First-principles data

With r²SCAN, we obtain for the Ti$_{2}$NbCN$_{2}$ (001) surface in I4/mmm, #139 (d$_{slab}$ = 12.8 Å) an electronic density of states near the Fermi level (within about 0.2 eV) of 0.326 states/eV per atom.
With r²SCAN, we obtain for the RuRh$_{8}$ (100) surface in I4/mmm, #139 (d$_{slab}$ = 12.0 Å) an electronic density of states near the Fermi level (within about 0.2 eV) of 1.326 states/eV per atom.
With HSE06, we obtain for a (100)-oriented film of Rh$_{5}$Ge$_{3}$ (thickness ≈ 14 Å, Au substituted for the outermost Rh) an electronic density of states near the Fermi level (within about 0.2 eV) of 0.327 states/eV per atom.
Calculations on the GdFe$_{2}$B$_{2}$ (101) surface in I4/mmm, #139 (d$_{slab}$ = 10.0 Å) with r²SCAN (remark: doubtful: this method may have relaxed the cell to another structure than the given one) yield an electronic density of states near the Fermi level (within about 0.2 eV) of 0.333 states/eV per atom and an electron spin polarization in an energy window around E$_{F}$ of 39.45 %.
Calculations on the BaTiBi$_{3}$ (10$\bar{1}$0) surface in P6$_{3}$/mmc, #194 (d$_{slab}$ = 19.5 Å) with PBEsol yield an electronic density of states near the Fermi level (within about 0.2 eV) of 0.614 states/eV per atom.
With PBEsol, we obtain for the (110) surface of ZrCo2Al in Fm-3m (4.2 Å film) an electronic density of states near the Fermi level (within about 0.2 eV) of 0.656 states/eV per atom and a largest on-site spin moment of 0.000 Bohr magnetons.
With MS-B86bl, we obtain for the TiVN (100) surface in P2$_{1}$/c, #14 (d$_{slab}$ = 10.0 Å) an electronic density of states near the Fermi level (within about 0.2 eV) of 0.693 states/eV per atom.
Calculations on the (11-20) surface of NiB4 in R-3m (10.1 Å film) with PBEsol yield an electronic density of states near the Fermi level (within about 0.2 eV) of 0.231 states/eV per atom.
Calculations on the Y$_{2}$PtIn (110) surface in P4/mmm, #123 (d$_{slab}$ = 10.0 Å) with r²SCAN yield an electronic density of states near the Fermi level (within about 0.2 eV) of 0.584 states/eV per atom.
Calculations on a (110)-oriented film of V$_{2}$Mo (with a thickness of about 11 Å) with HSE12s yield an electronic density of states near the Fermi level (within about 0.2 eV) of 0.833 states/eV per atom.
With PBEsol, we obtain for the ScAuZnIn (110) surface in F$\bar{4}$3m, #216 (d$_{slab}$ = 4.7 Å) (remark: doubtful) an electronic density of states near the Fermi level (within about 0.2 eV) of 0.694 states/eV per atom.
Calculations on the LiVF$_{4}$ (100) surface in Cmmm, #65 (d$_{slab}$ = 9.6 Å) with r²SCAN yield an electronic density of states near the Fermi level (within about 0.2 eV) of 0.302 states/eV per atom, an electron spin polarization in an energy window around E$_{F}$ of 100 % and a largest on-site spin moment of 2.044 Bohr magnetons.
Calculations on the (010) surface of Ir2Si in Pnma (6.0 Å film) with HSE06 yield an electronic density of states near the Fermi level (within about 0.2 eV) of 0.540 states/eV per atom.
With HSE06, we obtain for the (10-11) surface of Fe2Sb3 in R-3c (10.4 Å film) an electronic density of states near the Fermi level (within about 0.2 eV) of 0.238 states/eV per atom, an electron spin polarization in an energy window around E$_{F}$ of 25.21 % and a largest on-site spin moment of 2.988 Bohr magnetons.
With HSE06, we obtain for the NiCo$_{2}$Ge$_{2}$ (11$\bar{2}$0) surface in P$\bar{6}$m2, #187 (d$_{slab}$ = 3.9 Å) (remark: not the ground state) an electronic density of states near the Fermi level (within about 0.2 eV) of 0.167 states/eV per atom and a largest on-site spin moment of 1.994 Bohr magnetons.
With HSE06, we obtain for the Ti$_{2}$Nb$_{3}$N$_{5}$ (001) surface in C2/m, #12 (d$_{slab}$ = 9.7 Å) an electronic density of states near the Fermi level (within about 0.2 eV) of 0.274 states/eV per atom.
With PBEsol, we obtain for the Ir$_{2}$CoZn (110) surface in P4mm, #99 (d$_{slab}$ = 5.7 Å) an electronic density of states near the Fermi level (within about 0.2 eV) of 1.293 states/eV per atom, an electron spin polarization in an energy window around E$_{F}$ of -19.05 % and a largest on-site spin moment of 1.470 Bohr magnetons.
Calculations on a (10$\bar{1}$0)-oriented film of Sc$_{6}$Zr$_{2}$Ag (roughly 15 angstroms thick, using the ordered phase's crystallographic axes) with PBEsol yield an electronic density of states near the Fermi level (within about 0.2 eV) of 1.460 states/eV per atom.
With r²SCAN, we obtain for Mg$_{2}$Au$_{3}$Bi in P4/mmm, #123 an electronic density of states near the Fermi level (within about 0.2 eV) of 0.344 states/eV per atom.
With r2SCAN+SOC, we obtain for the Sc$_{2}$SiSe (001) surface in Cmcm, #63 (d$_{slab}$ = 3.7 Å) an electronic density of states near the Fermi level (within about 0.2 eV) of 1.103 states/eV per atom.
Calculations on the CrFe$_{3}$Ir$_{4}$ (100) surface in I4/mmm, #139 (d$_{slab}$ = 3.7 Å) with r²SCAN (remark: doubtful) yield an electronic density of states near the Fermi level (within about 0.2 eV) of 1.041 states/eV per atom, an electron spin polarization in an energy window around E$_{F}$ of -32.71 % and a largest on-site spin moment of 3.213 Bohr magnetons.
With PBEsol, we obtain for Nb3B2 in P4/mbm an electronic density of states near the Fermi level (within about 0.2 eV) of 0.262 states/eV per atom.
Calculations on a (110)-oriented film of Nb$_{4}$W$_{3}$Mo$_{4}$ (roughly 9 angstroms thick, using the ordered phase's crystallographic axes, outermost tungsten atoms replaced by chromium) with LDA yield an electronic density of states near the Fermi level (within about 0.2 eV) of 0.855 states/eV per atom.
Calculations on the full-Heusler Co$_{2}$MnGa (110) surface (d$_{slab}$ = 6.0 Å) with vdW-DF-cx yield an electronic density of states near the Fermi level (within about 0.2 eV) of 1.018 states/eV per atom, an electron spin polarization in an energy window around E$_{F}$ of 5.23 % and a largest on-site spin moment of 3.187 Bohr magnetons.